Computed values

RhMnGe in #194 by r2SCAN → nearest neighbours (Rh–Ge) 2.46 Å, nearest neighbours (Mn–Mn) 2.75 Å